Computed values

Within finite-field PBEsol, those unreacted O-H bonds that were held in place (5 per cell) around the step O-H* + Hf(NEt2)4 → O-Hf(NEt2)3* + HNEt2 on hydroxylated (101) face of α-cristobalite SiO2 with 4.9 OH nm⁻² present as single silanols (1.6 nm² per periodic cell) (remark: not checked against measurements; the product may have lower forms; each bond is taken as a local mode) is found to have an integrated molar absorption coefficient summed over their IR stretching bands (after the step, field normal to the surface) of 37 km/mol.